Crystal & Space group & Case & Functional & Remark & Surface energy [J/m²] \\
\hline
C49 HfSi2 & Cmcm & (001) surface, 3.6 Å film & r2SCAN meta-GGA & doubtful: it includes the strain energy of another functional's geometry & 1.69 \\
ordered Hf$_{0.5}$Zr$_{0.5}$N(110) surface & P4/mmm, no. 123 & 4.6 Å slab & GGA-PBE & - & 1.46 \\
FeB-type TiSi(100) surface & Pnma, no. 62 & 6.4 Å slab & DFT-LDA & - & 2.70 \\
Ni$_6$SiSe$_2$(100) surface & I4mm, no. 107 & 5.3 Å slab & GGA-PBE & doubtful: it includes the strain energy of another functional's geometry & 1.38 \\